Computed values

The Te_P defect in a sheet of AlLiP2S6 (1/8 substitution) was studied in PBEsol, where its electron affinity equals 5.2 eV.

The Sn_P defect (site 8 of 8) in γ-MnP4 (1/32 substitution) was studied in r2SCAN (remark: doubtful), where its net spin moment of the cell equals 1 μB and its largest spin moment on one atom equals 1.506 μB.